Simulation summary

We ran LAK on interstitial C in a stack of amorphous Al2O3 between Ru(0001) electrodes (1.1 Å from the electrode's outer plane at interface 1, 10.5×10¹³ per cm²) (remark: one site in one model; only its sign was checked against measurements) and found that its shift of the electron barrier (positive if the effective work function rises) is 0.05 eV.